Calculated properties

GeAsSe, point defect Al_Ge (site 2 of 2) in a sheet, 1 out of 8 / r²SCAN+D3(BJ) / electron affinity 5.81 eV
silicon(IV) sulfide [Pa3̄, no. 205], (001) facet, film thickness 11.4 Å / GGA-PBEsol (remark: doubtful: the cells may differ in a second way, such as a distortion that only some of them made, so their differences needn't come from the stated change) / electron affinity 3.58 eV
lead(II) selenide, two-dimensional crystal / HSE06@PBE / electron affinity 3.02 eV
ZnHfSb₂ [R3m, no. 160], (112̄0) facet, film thickness 4.5 Å / HSE06@PBE / electron affinity 4.07 eV
rutile hafnium dioxide, (100) facet, film thickness 4.9 Å / GGA-PBE / electron affinity 3.46 eV [expt.: HfO2 (phase not stated): electron affinity = 2.7 eV]
Ge₂TeSe [R3m, no. 160], (112̄0) facet, film thickness 8.1 Å / GGA-PBEsol / electron affinity 4.15 eV
silver hydrogen fluoride [R3̄m, no. 166], (112̄0) facet, film thickness 7.4 Å / HSE06@PBE / electron affinity 3.71 eV
Sb₄TeS₅, two-dimensional crystal / HSE06+D3(BJ) (remark: doubtful) / electron affinity 4.01 eV